formula; space group; system; theory; result
CaRh2O4; Pnma; -; r²SCAN; "nearest neighbours (Rh–O) 2.03 Å; nearest neighbours (Ca–O) 2.37 Å"
hafnium triiodide (HfI₃); #193; -; PBEsol with spin–orbit coupling; "superconducting temperature at other mu star (0.10) 0.46 K; superconducting temperature at other mu star (0.16) 0.00 K"
RbBS₃; #14; at T = 300 K; r²SCAN; "lattice thermal conductivity within one 100 nm grain (a) 0.52 W/(m K); lattice thermal conductivity within one 100 nm grain (b) 0.47 W/(m K); lattice thermal conductivity within one 100 nm grain (c) 1.7 W/(m K)"
KIn(TeO₃)₂; #62; -; r²SCAN; "highest phonon frequency 813 cm-1; highest longitudinal phonon frequency at gamma 813 cm-1; mean phonon frequency 311 cm-1; Debye temperature of the mean phonon frequency 596 K; widest phonon gap 187 cm-1; zero point energy 57.8 meV/atom"
K₃CaHP₂O₈; #12; electron carriers; r2SCAN with spin–orbit coupling; "highest power factor over relaxation time (300 K) 3.0 ×10¹⁰ W/(m K² s); highest power factor over relaxation time (600 K) 8.3 ×10¹⁰ W/(m K² s); highest power factor over relaxation time (900 K) 15 ×10¹⁰ W/(m K² s)"
SrBiO(AsO₄); #2; at T = 600 K; r²SCAN; "lattice thermal conductivity (a) 1.6 W/(m K); lattice thermal conductivity (b) 1.5 W/(m K); lattice thermal conductivity (c) 1.8 W/(m K)"
MnGa₂Se₂S₂; #1; at T = 600 K; r²SCAN; "median free path (heat carriers) 55 nm; median speed (heat carriers) 2.4 km/s; median lifetime (heat carriers) 21 ps"
antiperovskite Sr₃PbO; -; electron carriers; HSE06 with spin–orbit coupling; "Seebeck coefficient at 300 K (doping 1e+18 per cm³) -25 μV/K; Seebeck coefficient at 300 K (doping 1e+19 per cm³) -152 μV/K; Seebeck coefficient at 300 K (doping 1e+20 per cm³) -60 μV/K"